Relaxed structures from a DFT study of Sc on Al's site in GaAlSb2 (P-4m2)

They can include metastable forms and reference structures, such as a clean host or a free molecule. Learned potentials proposed many of the starting structures, and made any amorphous part.

A periodic cell (Al11Ga12Sb24Sc), relaxed in r2SCAN+rVV10 with forces of up to 0.13 eV/Å left:
48
Lattice="-4.3383 -8.6766 -6.1288 4.3383 -8.6766 6.1288 -8.6766 4.3383 6.1288" pbc="T T T"
Al -6.53 -6.517 -3.092
Sc -2.168 -6.503 -3.038
Sb -2.188 -13.024 -1.553
Sb -6.494 -4.353 -1.551
Sb -6.503 -8.666 -1.526
Sb -2.175 -8.774 -1.434
Sb -2.162 -4.238 -1.425
Ga -0.026 -13.002 -0.034
Ga -8.675 -8.672 -0.006
Ga -4.365 -8.703 0.046
Ga 0.018 -8.7 0.031
Ga -8.652 -4.358 -0.03
Ga -4.363 -4.304 0.034
Ga 0.029 -4.292 0.041
Sb -0.082 -15.192 1.446
Sb -8.596 -2.167 1.448
Sb -0.001 -10.871 1.534
Sb -8.657 -6.508 1.518
Sb -4.332 -6.501 1.521
Sb 0.01 -6.498 1.509
Sb -4.362 -10.871 1.551
Sb -4.329 -2.147 1.557
Sb 0.018 -2.128 1.55
Al -2.153 -6.489 3.048
Al -6.526 -10.859 3.085
Al 2.166 -10.851 3.06
Al -2.175 -10.845 3.067
Al -10.823 -6.51 3.065
Al -6.497 -6.511 3.069
Al -6.499 -2.162 3.075
Al -2.151 -2.163 3.081
Sb -6.516 -13.028 4.612
Sb -6.509 -8.68 4.603
Sb -2.148 -8.658 4.572
Sb 2.142 -8.677 4.572
Sb -6.511 -4.341 4.603
Sb -2.171 -4.337 4.602
Sb -6.513 0.01 4.606
Ga -4.31 -8.659 6.09
Ga -0.003 -8.679 6.133
Ga 4.304 -8.693 6.088
Ga -4.341 -4.34 6.129
Ga -0.004 -4.337 6.126
Sb -4.343 -6.515 7.643
Sb -0.029 -6.507 7.643
Sb -4.337 -2.167 7.643
Al -2.185 -6.506 9.193
Al -6.507 -2.171 9.179

A periodic cell (Al11Ga12Sb24Sc, charge -2, atomic moments summing to 0.9 μB), relaxed in r2SCAN+rVV10 with forces of up to 0.13 eV/Å left:
48
Lattice="-4.3383 -8.6766 -6.1288 4.3383 -8.6766 6.1288 -8.6766 4.3383 6.1288" pbc="T T T"
Al -6.539 -6.527 -3.097
Sc -2.271 -6.475 -3.07
Al -2.162 -10.8 -3.039
Sb -2.185 -13.002 -1.581
Sb -6.451 -4.362 -1.56
Sb -6.464 -8.661 -1.504
Sb -2.133 -8.716 -1.443
Sb -2.11 -4.259 -1.411
Ga -4.316 -13.023 0.007
Ga -8.654 -8.657 -0.003
Ga -8.606 -4.338 -0.016
Ga -4.305 -4.293 0.05
Ga -4.293 -8.712 0.073
Ga 0.033 -8.721 0.055
Ga 0.057 -4.263 0.082
Sb -0.149 -15.208 1.385
Sb -0.008 -10.902 1.536
Sb -8.681 -6.5 1.524
Sb -4.344 -6.493 1.522
Sb 0.007 -6.497 1.491
Sb -8.661 -2.176 1.488
Sb -4.38 -10.891 1.558
Sb -4.363 -2.13 1.566
Sb 0.003 -2.098 1.57
Al -2.153 -6.485 3.036
Al 2.155 -6.503 3.046
Al -6.545 -10.868 3.084
Al -2.178 -10.859 3.063
Al 2.152 -10.888 3.077
Al -6.506 -6.512 3.066
Al -6.539 -2.152 3.076
Al -2.175 -2.147 3.091
Sb -2.138 -8.657 4.549
Sb 2.146 -8.69 4.539
Sb -6.495 -13.035 4.607
Sb -6.498 -8.683 4.591
Sb -6.503 -4.339 4.598
Sb -2.156 -4.338 4.599
Sb -6.507 0.016 4.61
Ga -8.699 -8.672 6.084
Ga -4.286 -8.696 6.108
Ga 0.012 -8.68 6.126
Ga -4.33 -4.356 6.133
Sb -4.371 -6.529 7.639
Sb -0.048 -6.519 7.642
Sb -4.352 -2.167 7.628
Al -2.208 -6.505 9.185
Ga -4.366 -4.37 12.198

A periodic cell (Al11Ga12Sb24Sc, charge -4), relaxed in r2SCAN+rVV10:
48
Lattice="-4.3383 -8.6766 -6.1288 4.3383 -8.6766 6.1288 -8.6766 4.3383 6.1288" pbc="T T T"
Al -6.562 -6.53 -3.089
Sc -2.356 -6.457 -3.113
Al -2.207 -10.774 -3.05
Sb -2.204 -12.994 -1.623
Sb -6.425 -4.356 -1.578
Sb -6.448 -8.659 -1.494
Sb -2.117 -8.688 -1.473
Sb -2.104 -4.268 -1.416
Ga -4.297 -13.037 0.027
Ga -8.644 -8.642 0.012
Ga -8.578 -4.324 -0.006
Ga -4.246 -8.715 0.101
Ga -4.279 -4.286 0.081
Sb -0.244 -15.22 1.318
Sb -0.048 -10.927 1.514
Sb -8.718 -6.488 1.532
Sb -4.373 -6.49 1.524
Sb -0.026 -6.498 1.464
Sb -8.702 -2.178 1.509
Sb -4.414 -10.905 1.552
Sb -4.4 -2.105 1.565
Sb -0.046 -2.083 1.557
Al -2.205 -10.87 3.044
Al -2.169 -6.479 3.022
Al 2.127 -6.501 3.017
Al -6.569 -10.863 3.078
Al 2.107 -10.921 3.062
Al -6.528 -6.513 3.064
Al -6.567 -2.151 3.08
Al -2.207 -2.134 3.096
Sb -2.122 -8.663 4.508
Sb 2.136 -8.705 4.489
Sb -6.489 -13.032 4.588
Sb -6.488 -8.682 4.585
Sb -6.493 -4.343 4.589
Sb -2.142 -4.337 4.586
Sb -6.495 0.022 4.597
Ga -8.707 -8.677 6.058
Ga -4.247 -8.713 6.118
Ga 0.028 -8.672 6.119
Ga -4.311 -4.366 6.143
Ga -8.631 -4.397 6.188
Ga -8.602 0.084 6.219
Sb -4.413 -6.54 7.637
Sb -0.08 -6.532 7.649
Sb -4.372 -2.164 7.614
Al -2.242 -6.504 9.177
Ga -4.369 -4.387 12.169

A periodic cell (Al11Ga12Sb24Sc, charge -4, atomic moments summing to 0.9 μB), relaxed in r2SCAN+rVV10:
48
Lattice="-4.3383 -8.6766 -6.1288 4.3383 -8.6766 6.1288 -8.6766 4.3383 6.1288" pbc="T T T"
Sc -2.477 -6.387 -3.155
Al -6.538 -6.544 -3.087
Al -2.16 -10.732 -3.032
Sb -2.192 -12.957 -1.611
Sb -6.399 -4.372 -1.584
Sb -6.461 -8.661 -1.484
Sb -2.078 -8.593 -1.515
Sb -2.07 -4.288 -1.381
Ga -8.651 -8.66 0.025
Ga -4.227 -8.723 0.033
Ga -8.541 -4.297 0.034
Ga -4.277 -13.061 0.052
Ga -4.261 -4.288 0.076
Ga 0.066 -4.232 0.164
Sb -0.304 -15.262 1.238
Sb -0.014 -10.946 1.528
Sb -8.683 -6.503 1.544
Sb -4.327 -6.516 1.512
Sb 0.025 -6.505 1.497
Sb -4.378 -10.896 1.56
Sb -8.731 -2.143 1.581
Sb -4.381 -2.11 1.607
Sb -0.006 -2.034 1.601
Al -2.173 -10.883 3.046
Al -2.134 -6.489 3.032
Al 2.135 -10.967 3.067
Al -6.527 -10.864 3.092
Al -6.482 -6.51 3.056
Al 2.155 -6.482 3.058
Al -6.56 -2.118 3.095
Al -2.184 -2.136 3.111
Sb -2.139 -8.679 4.532
Sb 2.108 -8.728 4.462
Sb -6.461 -13.032 4.608
Sb -6.483 -8.672 4.588
Sb -6.484 -4.333 4.579
Sb -2.118 -4.339 4.596
Sb -6.515 0.031 4.646
Ga -8.696 -8.675 6.056
Ga -4.272 -8.724 6.129
Ga 0.015 -8.7 6.12
Ga -4.305 -4.363 6.136
Ga -8.629 -4.4 6.189
Sb -4.389 -6.545 7.65
Sb -0.074 -6.571 7.674
Sb -4.348 -2.171 7.655
Al -2.227 -6.51 9.198
Ga -4.387 -4.431 12.103

A periodic cell (Al11Ga12Sb24Sc, charge -3, atomic moments summing to 0.4 μB), relaxed in r2SCAN+rVV10 with forces of up to 0.12 eV/Å left:
48
Lattice="-4.3383 -8.6766 -6.1288 4.3383 -8.6766 6.1288 -8.6766 4.3383 6.1288" pbc="T T T"
Al -6.538 -6.531 -3.099
Sc -2.306 -6.465 -3.062
Al -2.169 -10.793 -3.04
Sb -2.185 -12.998 -1.592
Sb -6.437 -4.363 -1.58
Sb -6.456 -8.66 -1.506
Sb -2.119 -8.706 -1.458
Sb -2.095 -4.259 -1.413
Ga -4.301 -13.027 0.022
Ga -8.647 -8.651 0.005
Ga -8.584 -4.324 -0.008
Ga -4.273 -8.707 0.078
Ga 0.041 -8.732 0.065
Ga -4.29 -4.294 0.055
Sb -0.169 -15.217 1.378
Sb -0.02 -10.912 1.548
Sb -8.697 -6.494 1.535
Sb -4.359 -6.491 1.538
Sb 0.006 -6.496 1.491
Sb -8.694 -2.173 1.521
Sb -4.39 -10.887 1.566
Sb -4.376 -2.128 1.574
Sb -0.011 -2.083 1.577
Al -2.147 -6.48 3.027
Al -6.549 -10.865 3.08
Al -2.183 -10.86 3.057
Al 2.145 -10.899 3.075
Al -6.517 -6.512 3.068
Al -6.549 -2.155 3.074
Al -2.179 -2.145 3.091
Sb -2.131 -8.657 4.526
Sb 2.143 -8.695 4.52
Sb -6.481 -13.035 4.591
Sb -6.493 -8.682 4.585
Sb -6.502 -4.34 4.594
Sb -2.143 -4.337 4.593
Sb -6.501 0.015 4.601
Ga -8.691 -8.678 6.084
Ga -4.269 -8.71 6.112
Ga 0.019 -8.68 6.125
Ga -4.319 -4.365 6.137
Ga -8.604 0.084 6.223
Sb -4.389 -6.538 7.646
Sb -4.356 -2.17 7.627
Sb -0.061 -6.529 7.656
Al -2.218 -6.507 9.182
Al -6.518 -2.162 9.167
Ga -4.356 -4.369 12.181

A periodic cell (Al11Ga12Sb24Sc, charge -3, atomic moments summing to 1.3 μB), relaxed in r2SCAN+rVV10:
48
Lattice="-4.3383 -8.6766 -6.1288 4.3383 -8.6766 6.1288 -8.6766 4.3383 6.1288" pbc="T T T"
Al -6.54 -6.544 -3.087
Sc -2.331 -6.456 -3.145
Al -2.149 -10.751 -3.022
Sb -2.199 -12.974 -1.587
Sb -6.44 -4.378 -1.559
Sb -6.468 -8.662 -1.489
Sb -2.092 -8.644 -1.462
Sb -2.111 -4.287 -1.415
Ga -4.317 -13.045 0.03
Ga -8.656 -8.669 0.018
Ga -4.26 -8.725 0.047
Ga -8.593 -4.34 -0.01
Ga 0.036 -8.732 0.083
Ga -4.293 -4.28 0.061
Ga 0.027 -4.236 0.117
Sb -0.23 -15.219 1.316
Sb -0.006 -10.934 1.543
Sb -8.675 -6.502 1.533
Sb -4.326 -6.502 1.498
Sb 0.027 -6.489 1.491
Sb -8.641 -2.173 1.485
Sb -4.38 -10.905 1.561
Sb -4.356 -2.109 1.596
Sb 0.016 -2.057 1.594
Al -2.141 -6.486 3.026
Al -6.533 -10.87 3.096
Al -2.182 -10.887 3.058
Al 2.148 -10.918 3.078
Al -6.479 -6.5 3.052
Al 2.149 -6.492 3.065
Al -6.538 -2.13 3.089
Al -2.167 -2.131 3.103
Sb -2.134 -8.67 4.532
Sb 2.133 -8.706 4.516
Sb -6.493 -13.04 4.61
Sb -6.493 -8.669 4.582
Sb -6.509 -4.333 4.593
Sb -2.148 -4.335 4.596
Sb -6.522 0.021 4.641
Ga -8.706 -8.665 6.065
Ga -4.278 -8.699 6.098
Ga 0.008 -8.695 6.125
Ga -4.332 -4.352 6.127
Sb -4.377 -6.531 7.633
Sb -0.059 -6.55 7.654
Sb -4.353 -2.178 7.658
Al -2.218 -6.519 9.191
Ga -4.382 -4.392 12.174

A periodic cell (Al11Ga12Sb24Sc, charge -1, atomic moments summing to 0.5 μB), relaxed in r2SCAN+rVV10 with forces of up to 0.13 eV/Å left:
48
Lattice="-4.3383 -8.6766 -6.1288 4.3383 -8.6766 6.1288 -8.6766 4.3383 6.1288" pbc="T T T"
Al -6.525 -6.525 -3.098
Sc -2.211 -6.489 -3.03
Sb -2.187 -13.012 -1.558
Sb -6.475 -4.36 -1.567
Sb -6.486 -8.664 -1.517
Sb -2.159 -8.763 -1.443
Sb -2.141 -4.231 -1.425
Ga -4.334 -13.015 0.005
Ga -8.67 -8.663 -0.007
Ga 0.014 -8.712 0.042
Ga -8.63 -4.334 -0.032
Ga -4.34 -4.304 0.036
Ga -4.332 -8.707 0.058
Ga 0.033 -4.274 0.054
Sb -0.103 -15.205 1.432
Sb 0 -10.882 1.543
Sb -8.672 -6.497 1.517
Sb -4.344 -6.497 1.537
Sb 0.018 -6.493 1.506
Sb -8.629 -2.169 1.477
Sb -4.37 -10.876 1.568
Sb -4.343 -2.146 1.567
Sb 0.015 -2.114 1.568
Al -2.146 -6.484 3.038
Al -6.535 -10.863 3.084
Al -2.17 -10.851 3.064
Al 2.167 -10.859 3.066
Al -10.824 -6.495 3.075
Al -6.51 -6.506 3.066
Al -6.518 -2.158 3.07
Al -2.157 -2.154 3.084
Sb -6.507 -13.036 4.597
Sb -6.509 -8.676 4.588
Sb -2.143 -8.655 4.551
Sb 2.146 -8.682 4.562
Sb -6.518 -4.337 4.601
Sb -2.167 -4.336 4.599
Sb -6.516 0.01 4.603
Ga -8.697 -8.676 6.095
Ga -4.299 -8.688 6.089
Ga 0 -8.684 6.126
Ga -4.343 -4.351 6.129
Sb -4.357 -6.528 7.639
Sb -0.035 -6.517 7.647
Sb -4.343 -2.169 7.636
Al -2.195 -6.51 9.184
Al -6.506 -2.166 9.182
Ga -4.364 -4.356 12.207

A periodic cell (Al23Ga24Sb48Sc), relaxed in r2SCAN+rVV10:
96
Lattice="8.6766 0 -12.2576 4.3383 13.0149 -6.1288 8.6766 4.3383 12.2576" pbc="T T T"
Al 10.857 10.846 -15.322
Sb 10.848 8.676 -13.783
Sb 10.85 13.018 -13.786
Sb 15.185 12.909 -13.696
Ga 8.679 8.673 -12.259
Ga 13.014 8.672 -12.254
Ga 8.682 13.013 -12.262
Ga 12.995 12.995 -12.225
Sb 8.57 2.173 -10.827
Sb 8.682 6.508 -10.732
Sb 13.009 6.504 -10.732
Sb 8.677 10.844 -10.739
Sb 13.009 10.826 -10.716
Sb 17.348 15.185 -10.743
Sc 10.841 2.169 -9.194
Al 6.513 6.51 -9.192
Al 10.845 6.538 -9.182
Al 10.842 10.843 -9.194
Al 15.185 10.846 -9.183
Sb 6.511 4.336 -7.659
Sb 6.509 8.681 -7.654
Sb 6.509 13.015 -7.656
Sb 10.865 13.014 -7.674
Sb 15.192 13.021 -7.653
Sb 10.848 4.444 -7.564
Sb 10.847 8.697 -7.642
Sb 15.188 8.676 -7.647
Ga 8.703 12.998 -6.16
Ga 4.347 4.335 -6.13
Ga 8.655 4.369 -6.096
Ga 13.041 4.371 -6.095
Ga 4.343 8.678 -6.129
Ga 8.677 8.682 -6.129
Ga 13.02 8.684 -6.126
Ga 13.022 13.025 -6.135
Ga 17.362 13.016 -6.131
Sb 4.343 2.167 -4.61
Sb 8.68 2.174 -4.608
Sb 4.338 6.507 -4.61
Sb 8.671 6.534 -4.585
Sb 13.024 6.533 -4.58
Sb 4.348 10.847 -4.606
Sb 8.678 10.849 -4.605
Sb 13.007 10.859 -4.615
Sb 17.351 10.851 -4.607
Sb 13.043 15.186 -4.603
Sb 17.368 15.182 -4.606
Al 2.175 2.169 -3.067
Al 6.511 2.172 -3.072
Al 10.848 2.174 -3.064
Al 6.503 6.513 -3.063
Al 10.845 6.516 -3.052
Al 15.196 6.521 -3.056
Al 6.512 10.817 -3.057
Al 10.846 10.853 -3.064
Al 15.173 10.867 -3.082
Al 10.879 15.187 -3.067
Al 15.205 15.19 -3.062
Sb 15.164 4.328 -1.553
Sb 2.17 4.341 -1.528
Sb 6.529 4.345 -1.543
Sb 10.848 4.341 -1.522
Sb 6.506 8.66 -1.513
Sb 10.844 8.687 -1.519
Sb 15.164 8.704 -1.545
Sb 10.847 13.018 -1.521
Sb 15.187 13.021 -1.526
Ga 8.682 4.339 0.004
Ga 13.016 4.336 0.001
Ga 4.363 4.359 -0.033
Ga 8.678 8.677 0.007
Ga 13.012 8.68 0.006
Ga 17.329 8.707 -0.038
Ga 8.697 12.989 0.033
Ga 13.018 13.012 -0.003
Sb 4.445 2.172 1.443
Sb 8.663 6.507 1.525
Sb 12.981 6.507 1.521
Sb 13.019 10.848 1.528
Sb 13.011 15.177 1.521
Sb 8.69 10.829 1.553
Al 15.151 6.507 3.049
Al 10.836 15.172 3.05
Al 6.5 6.51 3.066
Al 10.824 6.507 3.068
Al 10.86 10.834 3.081
Al 15.183 15.186 3.059
Sb 6.511 4.342 4.607
Sb 10.846 4.341 4.609
Sb 10.85 8.668 4.617
Sb 10.851 13.013 4.603
Ga 8.678 4.334 6.132
Ga 8.679 8.677 6.136
Ga 12.988 17.331 6.091
Sb 8.681 6.505 7.653
Al 10.846 10.847 9.188

A periodic cell (Al11Ga12Sb24Sc), relaxed in HSE06:
48
Lattice="-4.3383 -8.6766 -6.1288 4.3383 -8.6766 6.1288 -8.6766 4.3383 6.1288" pbc="T T T"
Al -6.536 -6.516 -3.086
Sc -2.166 -6.5 -3.041
Sb -2.19 -13.023 -1.554
Sb -6.493 -4.35 -1.554
Sb -6.507 -8.669 -1.527
Sb -2.171 -8.795 -1.425
Sb -2.163 -4.211 -1.418
Ga -0.028 -12.998 -0.038
Ga -4.369 -8.702 0.047
Ga 0.024 -8.701 0.039
Ga -8.654 -4.364 -0.035
Ga -4.366 -4.308 0.042
Ga 0.032 -4.295 0.045
Sb -0.106 -15.191 1.435
Sb -8.565 -2.168 1.434
Sb 0.002 -10.872 1.537
Sb -8.664 -6.508 1.523
Sb -4.332 -6.505 1.531
Sb 0.012 -6.498 1.517
Sb -4.358 -10.87 1.552
Sb -4.324 -2.146 1.554
Sb 0.016 -2.134 1.553
Al -6.526 -10.857 3.078
Al -2.172 -10.846 3.065
Al 2.167 -10.837 3.061
Al -10.828 -6.517 3.066
Al -6.5 -6.507 3.068
Al -2.152 -6.491 3.052
Al -6.488 -2.161 3.075
Al -2.153 -2.162 3.081
Sb -6.515 -13.027 4.598
Sb -6.512 -8.679 4.591
Sb -2.152 -8.662 4.569
Sb 2.147 -8.672 4.574
Sb -6.51 -4.339 4.598
Sb -2.173 -4.337 4.598
Sb -6.512 0.008 4.603
Ga -4.315 -8.655 6.088
Ga -0.005 -8.676 6.129
Ga 4.308 -8.699 6.089
Ga -4.343 -4.34 6.129
Ga -0.006 -4.339 6.128
Ga -4.34 0.003 6.128
Sb -4.344 -6.512 7.647
Sb -0.027 -6.509 7.646
Sb -4.341 -2.169 7.648
Al -2.183 -6.509 9.19
Al -6.507 -2.17 9.183

A periodic cell (Al11Ga12Sb24Sc, charge -1, net moment 1 μB), relaxed in HSE06:
48
Lattice="-4.3383 -8.6766 -6.1288 4.3383 -8.6766 6.1288 -8.6766 4.3383 6.1288" pbc="T T T"
Al -6.532 -6.524 -3.097
Sc -2.208 -6.486 -3.037
Sb -2.192 -13.012 -1.564
Sb -6.47 -4.362 -1.564
Sb -6.489 -8.663 -1.515
Sb -2.157 -8.779 -1.431
Sb -2.145 -4.205 -1.413
Ga -4.338 -13.015 0.004
Ga -0.029 -13.013 -0.042
Ga -8.674 -8.663 -0.004
Ga 0.013 -8.716 0.045
Ga -8.628 -4.333 -0.035
Ga -4.339 -4.301 0.045
Ga -4.332 -8.711 0.057
Ga 0.028 -4.277 0.056
Sb -0.13 -15.201 1.415
Sb 0.008 -10.887 1.542
Sb -8.673 -6.496 1.519
Sb -4.341 -6.5 1.539
Sb 0.019 -6.496 1.512
Sb -8.601 -2.172 1.464
Sb -4.363 -10.877 1.57
Sb -4.337 -2.141 1.57
Sb 0.021 -2.12 1.566
Al -2.146 -6.485 3.042
Al -6.534 -10.864 3.083
Al -2.163 -10.857 3.063
Al 2.168 -10.851 3.068
Al -10.826 -6.496 3.08
Al -6.509 -6.506 3.066
Al -6.512 -2.155 3.071
Al -2.154 -2.151 3.084
Sb -2.144 -8.66 4.548
Sb -6.508 -13.035 4.596
Sb -6.51 -8.677 4.586
Sb 2.147 -8.68 4.561
Sb -6.519 -4.335 4.598
Sb -2.17 -4.333 4.597
Sb -6.518 0.011 4.605
Ga -4.299 -8.693 6.088
Ga -0.002 -8.683 6.122
Ga -4.348 -4.35 6.126
Sb -4.355 -6.528 7.637
Sb -0.036 -6.516 7.646
Sb -4.341 -2.17 7.64
Al -2.196 -6.51 9.184
Al -6.508 -2.167 9.185
Ga -4.368 -4.358 12.209

A periodic cell (Al11Ga12Sb24Sc, charge -2, net moment 2 μB), relaxed in HSE06:
48
Lattice="-4.3383 -8.6766 -6.1288 4.3383 -8.6766 6.1288 -8.6766 4.3383 6.1288" pbc="T T T"
Al -6.536 -6.526 -3.093
Sc -2.25 -6.474 -3.074
Al -2.162 -10.803 -3.037
Sb -2.192 -13.002 -1.581
Sb -6.453 -4.362 -1.563
Sb -6.473 -8.662 -1.506
Sb -2.139 -8.733 -1.438
Sb -2.125 -4.238 -1.406
Ga -4.324 -13.022 0.01
Ga -8.66 -8.659 0.004
Ga -8.611 -4.337 -0.023
Ga -4.3 -8.711 0.071
Ga 0.024 -8.723 0.059
Ga -4.315 -4.296 0.06
Ga 0.046 -4.268 0.078
Sb -0.165 -15.205 1.377
Sb 0.001 -10.905 1.537
Sb -8.679 -6.497 1.527
Sb -4.341 -6.498 1.534
Sb 0.011 -6.498 1.498
Sb -8.622 -2.175 1.472
Sb -4.373 -10.889 1.563
Sb -4.353 -2.126 1.569
Sb 0.009 -2.103 1.566
Al -2.148 -6.485 3.039
Al -6.54 -10.866 3.084
Al -2.171 -10.864 3.06
Al 2.156 -10.881 3.078
Al -6.506 -6.508 3.067
Al 2.156 -6.503 3.051
Al -6.527 -2.152 3.079
Al -2.167 -2.145 3.09
Sb -2.14 -8.661 4.54
Sb 2.144 -8.688 4.541
Sb -6.5 -13.035 4.598
Sb -6.504 -8.678 4.585
Sb -6.511 -4.339 4.598
Sb -2.161 -4.335 4.596
Sb -6.508 0.015 4.609
Ga -8.707 -8.672 6.08
Ga -4.288 -8.696 6.099
Ga 0.005 -8.678 6.122
Ga -4.337 -4.354 6.132
Sb -4.365 -6.53 7.639
Sb -0.041 -6.52 7.646
Sb -4.348 -2.17 7.636
Al -2.203 -6.509 9.185
Ga -4.37 -4.369 12.199

A periodic cell (Al11Ga12Sb24Sc, charge -4), relaxed in HSE06:
48
Lattice="-4.3383 -8.6766 -6.1288 4.3383 -8.6766 6.1288 -8.6766 4.3383 6.1288" pbc="T T T"
Sc -2.474 -6.394 -3.154
Al -6.527 -6.547 -3.085
Al -2.16 -10.732 -3.024
Sb -2.193 -12.962 -1.614
Sb -6.397 -4.379 -1.585
Sb -6.468 -8.664 -1.491
Sb -2.087 -8.595 -1.513
Sb -2.077 -4.293 -1.391
Ga -8.658 -8.653 0.023
Ga -4.236 -8.721 0.028
Ga -8.542 -4.296 0.029
Ga -4.28 -13.055 0.051
Ga 0.039 -8.74 0.057
Ga -4.26 -4.286 0.075
Ga 0.057 -4.238 0.152
Sb -0.297 -15.254 1.247
Sb -0.012 -10.945 1.537
Sb -4.328 -6.515 1.512
Sb 0.022 -6.508 1.496
Sb -4.373 -10.893 1.567
Sb -8.682 -6.496 1.555
Sb -8.723 -2.148 1.584
Sb -4.374 -2.107 1.613
Sb 0.003 -2.041 1.6
Al -2.136 -6.487 3.03
Al 2.135 -10.966 3.071
Al -6.525 -10.869 3.092
Al -2.17 -10.886 3.053
Al -6.479 -6.507 3.06
Al 2.154 -6.484 3.053
Al -6.555 -2.119 3.093
Al -2.176 -2.136 3.105
Sb -2.142 -8.675 4.527
Sb 2.104 -8.725 4.46
Sb -6.464 -13.038 4.607
Sb -6.484 -8.677 4.582
Sb -6.486 -4.327 4.581
Sb -2.118 -4.337 4.589
Sb -6.521 0.03 4.637
Ga -8.698 -8.674 6.055
Ga -4.276 -8.727 6.133
Ga 0.011 -8.697 6.121
Ga -4.301 -4.363 6.139
Sb -0.065 -6.566 7.679
Sb -4.387 -6.548 7.658
Sb -4.347 -2.165 7.655
Al -2.222 -6.513 9.195
Ga -4.389 -4.424 12.111

A periodic cell (Al11Ga12Sb24Sc, charge -3, net moment 1 μB), relaxed in HSE06:
48
Lattice="-4.3383 -8.6766 -6.1288 4.3383 -8.6766 6.1288 -8.6766 4.3383 6.1288" pbc="T T T"
Al -6.544 -6.53 -3.095
Sc -2.296 -6.461 -3.066
Al -2.172 -10.797 -3.04
Sb -2.19 -12.999 -1.594
Sb -6.437 -4.361 -1.583
Sb -6.463 -8.662 -1.508
Sb -2.124 -8.721 -1.456
Sb -2.105 -4.239 -1.408
Ga -4.307 -13.027 0.022
Ga -8.651 -8.651 0.008
Ga -8.587 -4.326 -0.01
Ga -4.279 -8.706 0.078
Ga 0.038 -8.73 0.065
Ga -4.297 -4.296 0.065
Sb -0.19 -15.215 1.369
Sb -0.012 -10.914 1.546
Sb -8.693 -6.496 1.541
Sb -4.351 -6.495 1.548
Sb 0.006 -6.497 1.498
Sb -8.665 -2.173 1.515
Sb -4.38 -10.886 1.569
Sb -4.369 -2.122 1.577
Sb -0.006 -2.09 1.573
Al -2.145 -6.483 3.034
Al -6.544 -10.864 3.077
Al -2.175 -10.863 3.054
Al 2.147 -10.893 3.074
Al -6.514 -6.512 3.068
Al -6.54 -2.153 3.079
Al -2.175 -2.144 3.088
Sb -2.134 -8.663 4.523
Sb 2.141 -8.693 4.52
Sb -6.486 -13.032 4.585
Sb -6.497 -8.683 4.58
Sb -6.504 -4.34 4.59
Sb -2.147 -4.335 4.589
Sb -6.5 0.016 4.6
Ga -8.696 -8.676 6.08
Ga -4.273 -8.709 6.112
Ga 0.013 -8.678 6.12
Ga -4.323 -4.364 6.135
Ga -8.609 0.077 6.219
Sb -4.353 -2.17 7.632
Sb -4.38 -6.537 7.651
Sb -0.057 -6.528 7.656
Al -2.213 -6.508 9.184
Al -6.52 -2.162 9.169
Ga -4.359 -4.371 12.183

A periodic cell (Al11Ga12Sb24Sc), relaxed in DD-RSH-CAM with forces of up to 0.11 eV/Å left:
48
Lattice="-4.3383 -8.6766 -6.1288 4.3383 -8.6766 6.1288 -8.6766 4.3383 6.1288" pbc="T T T"
Al -6.539 -6.517 -3.086
Sc -2.166 -6.5 -3.04
Sb -2.191 -13.025 -1.561
Sb -6.492 -4.351 -1.561
Sb -6.507 -8.668 -1.533
Sb -2.171 -8.799 -1.43
Sb -2.163 -4.208 -1.423
Ga -0.029 -12.998 -0.039
Ga -4.37 -8.703 0.048
Ga 0.025 -8.702 0.04
Ga -8.653 -4.364 -0.035
Ga -4.367 -4.307 0.043
Ga 0.033 -4.293 0.046
Sb -0.109 -15.191 1.441
Sb -8.562 -2.168 1.44
Sb 0.002 -10.873 1.544
Sb -8.662 -6.508 1.529
Sb -4.331 -6.505 1.537
Sb 0.012 -6.498 1.521
Sb -4.359 -10.87 1.56
Sb -4.323 -2.146 1.561
Sb 0.017 -2.132 1.561
Al -6.527 -10.857 3.079
Al -2.173 -10.845 3.064
Al -10.826 -6.519 3.065
Al -6.499 -6.508 3.067
Al -2.151 -6.49 3.051
Al -6.486 -2.161 3.076
Al -2.152 -2.163 3.082
Sb -6.515 -13.027 4.594
Sb -6.512 -8.678 4.586
Sb -2.151 -8.661 4.562
Sb 2.145 -8.671 4.567
Sb -6.51 -4.339 4.592
Sb -2.172 -4.337 4.593
Sb -6.512 0.008 4.596
Ga -4.314 -8.655 6.087
Ga -0.005 -8.677 6.129
Ga 4.306 -8.7 6.089
Ga -4.343 -4.34 6.129
Ga -0.006 -4.339 6.128
Ga -4.339 0.003 6.128
Sb -4.344 -6.513 7.652
Sb -0.03 -6.509 7.651
Sb -4.34 -2.17 7.653
Al -6.509 -6.497 9.189
Al -2.185 -6.509 9.19
Al -6.508 -2.17 9.181

A periodic cell (Al11Ga12Sb24Sc, charge -1, net moment 1 μB), relaxed in DD-RSH-CAM:
48
Lattice="-4.3383 -8.6766 -6.1288 4.3383 -8.6766 6.1288 -8.6766 4.3383 6.1288" pbc="T T T"
Al -6.537 -6.525 -3.094
Sc -2.211 -6.486 -3.035
Sb -2.191 -13.015 -1.568
Sb -6.47 -4.36 -1.573
Sb -6.489 -8.663 -1.521
Sb -2.156 -8.781 -1.439
Sb -2.144 -4.203 -1.42
Ga -4.337 -13.016 0.006
Ga -8.672 -8.662 -0.003
Ga 0.019 -8.715 0.046
Ga -8.627 -4.335 -0.034
Ga -4.342 -4.304 0.046
Ga -4.333 -8.708 0.059
Ga 0.035 -4.277 0.056
Sb -0.134 -15.202 1.422
Sb -8.673 -6.495 1.526
Sb -4.342 -6.5 1.548
Sb 0.017 -6.495 1.518
Sb -8.604 -2.173 1.474
Sb -4.365 -10.876 1.576
Sb 0.004 -10.886 1.551
Sb -4.338 -2.142 1.574
Sb 0.017 -2.12 1.575
Al -2.147 -6.484 3.042
Al -6.535 -10.863 3.081
Al -2.167 -10.855 3.063
Al 2.168 -10.848 3.064
Al -10.825 -6.5 3.077
Al -6.51 -6.507 3.066
Al -6.51 -2.156 3.071
Al -2.156 -2.152 3.086
Sb -2.143 -8.659 4.54
Sb -6.505 -13.034 4.588
Sb -6.507 -8.678 4.58
Sb 2.147 -8.678 4.555
Sb -6.517 -4.336 4.59
Sb -2.169 -4.334 4.592
Sb -6.514 0.011 4.595
Ga -8.701 -8.672 6.087
Ga -4.297 -8.691 6.089
Ga -0.003 -8.683 6.123
Ga -4.347 -4.351 6.126
Sb -4.356 -6.528 7.644
Sb -4.341 -2.17 7.644
Sb -0.038 -6.517 7.653
Al -2.197 -6.51 9.183
Al -6.506 -2.167 9.182
Ga -4.364 -4.362 12.207
